First-principles data

## LiMgVO4 [I-4], (110) surface
DFT-r2SCAN results
ionization potential: 7.55 eV